{"compound": "Hf6RuBi2", "space_group": "P-62m", "method": "r2SCAN, with independent particles", "k_film(365 nm)": 2.38, "film n at 365 nm": 2.86}
{"compound": "Cu2SiTeSe2", "space_group": "No. 44", "method": "r2SCAN with the gap of HSE06, with independent particles", "k_film(365 nm)": 1.11, "film n at 365 nm": 3.55}
{"compound": "SrZnSb2", "space_group": "No. 129", "method": "r2SCAN+rVV10, with independent particles", "k_film(365 nm)": 2.70, "film n at 365 nm": 2.99}
{"compound": "Tl2MnCl4", "space_group": "I4/mmm", "method": "r2SCAN+rVV10 with the gap of HSE06, with independent particles", "k_film(365 nm)": 0.00, "film n at 365 nm": 2.10}